Q: What does r2SCAN give for a Ga atom (with a share of the trapped electrons; neighbours O at 1.88, 1.90 and 1.96 Å; nearest metal Zn at 2.51 Å; 1.62 Å from the defect) at an O vacancy (charge 0; the missing O was bonded to 2 In, 1 Ga and 1 Zn; nearest metals Ga at 1.6 Å, Zn at 1.7 Å, In at 2.5 Å, In at 3.2 Å and Ga at 3.8 Å) in amorphous InGaZnO4 of low density (5.24 g/cm³) (remark: not checked against measurements; a learned potential made the glass; with the core hole its sign may differ)?
A: The Ga 1s XPS binding energy shift (initial-state approximation) referenced to the mean of all Ga sites in the defect-free film is -0.25 eV and the Ga 1s BE shift (initial state only, same atom, defective minus pristine) is -0.32 eV.

Q: What does r2SCAN give for a Ga atom (bonded to 5 O; 3.48 Å from the defect) at an O vacancy holding one H (charge +1; as H on metal; the missing O was bonded to 2 In and 2 Ga; nearest metals In at 2.2 Å, Ga at 2.4 Å, Ga at 2.4 Å, In at 2.8 Å and Ga at 3.4 Å) in non-crystalline In-Ga oxide of metal composition In:Ga = 1:1 (remark: not checked against measurements; a learned potential made the glass; without the cell's charged background, about 0.2 eV higher per unit of positive charge; with the core hole its sign may differ)?
A: The Ga 1s XPS binding energy shift (initial-state approximation) referenced to the mean of all Ga sites in the defect-free film is -0.11 eV and the Ga 1s BE shift (initial state only, same atom, defective minus pristine) is -0.12 eV.

Task: estimate the r2SCAN result for a Ga atom (bonded to 5 O; 2.99 Å from the defect) at an O vacancy holding two H (charge 0; as two H on metals; the missing O was bonded to 1 Ga and 3 Zn; nearest metals Zn at 1.7 Å, Zn at 1.9 Å, Zn at 1.9 Å, Ga at 2.4 Å and In at 3.5 Å) in amorphous oxide with a metal composition of In:Ga:Zn = 1:2:1 (remark: not checked against measurements; a learned potential made the glass; includes a lasting rearrangement of the glass; with the core hole its sign may differ).
Answer: Ga 1s XPS binding energy shift (initial-state approximation) referenced to the mean of all Ga sites in the defect-free film -0.24 eV and Ga 1s BE shift (initial state only, same atom, defective minus pristine) -0.21 eV

Q: What does r2SCAN give for a Ga atom (with a share of the trapped electrons; neighbours O at 1.84, 1.94 and 1.95 Å; nearest metal Ga at 2.49 Å; 1.6 Å from the defect) at an O vacancy (charge 0; the missing O was bonded to 3 Ga; nearest metals Ga at 1.6 Å, Ga at 1.6 Å, Ga at 1.9 Å, Ga at 3.4 Å and Ga at 3.5 Å) in amorphous Ga2O3 (remark: not checked against measurements; a learned potential made the glass; with the core hole its sign may differ)?
A: The Ga 1s XPS binding energy shift (initial-state approximation) referenced to the mean of all Ga sites in the defect-free film is 0.57 eV and the Ga 1s BE shift (initial state only, same atom, defective minus pristine) is 0.20 eV.

Task: estimate the r2SCAN result for a Ga atom (bonded to 5 O; 3.35 Å from the defect) at an O vacancy (charge 0; the missing O was bonded to 1 In and 2 Ga; nearest metals Ga at 1.2 Å, In at 1.9 Å, Ga at 2.1 Å, Ga at 3.3 Å and Zn at 3.4 Å) in amorphous In-Ga-Zn oxide (In:Ga:Zn = 2:1:2) (remark: not checked against measurements; a learned potential made the glass; it may ionize in a larger cell; with the core hole its sign may differ).
Answer: Ga 1s XPS binding energy shift (initial-state approximation) referenced to the mean of all Ga sites in the defect-free film -0.06 eV and Ga 1s BE shift (initial state only, same atom, defective minus pristine) 0.02 eV

Q: What does r2SCAN give for a Ga atom (bonded to 4 O; 3.67 Å from the defect) at interstitial H (charge -1; as a hydroxyl; nearest metals Ga at 2.4 Å, Zn at 2.5 Å, In at 3.1 Å, Ga at 3.4 Å and Zn at 3.7 Å) in amorphous oxide with a metal composition of In:Ga:Zn = 1:3:2 (remark: not checked against measurements; a learned potential made the glass; it may ionize in a larger cell; metals trap two of the electrons, and in HSE06 such forms are almost never as stable as charge +1; without the cell's charged background, about 0.2 eV higher per unit of positive charge; with the core hole its sign may differ)?
A: The Ga 1s XPS binding energy shift (initial-state approximation) referenced to the mean of all Ga sites in the defect-free film is 0.20 eV and the Ga 1s BE shift (initial state only, same atom, defective minus pristine) is 0.00 eV.